* Ca6InGaO2 [Fm-3m, #225]: r2SCAN meta-GGA volume 22 Å^3/atom
* stannite Cu2CdSiTe4 [I-42m], +2% biaxial strain in the (110) plane: r2SCAN meta-GGA volume 29 Å^3/atom
* Zr2AgSi [P4/mmm, #123]: DFT (PBEsol) volume 18 Å^3/atom
* Rb2PdS2 [Immm], +1% uniaxial strain along [100]: PET-MAD-S 1.6 (machine-learned potential) volume 26 Å^3/atom